TiOF₂·2H₂O (space group P2₁), (001) surface by band alignment in G0W0 (on r2SCAN's bands) -> G0W0 ionization potential 8.11 eV, depth of the G0W0 conduction band minimum below the vacuum level at the most stable surface 2.34 eV
Zr₄Mg₃N₇ (space group C2/m), (401) surface by r²SCAN -> E_vac − E_F 2.4 eV
Sn₃Zr₄GaTe₄ (space group P4̄2m) by r²SCAN -> E_f -0.8 eV atom⁻¹
Ca4MgTeSe4 (space group I4/m) by r2SCAN+rVV10 -> E_f -2.0 eV atom⁻¹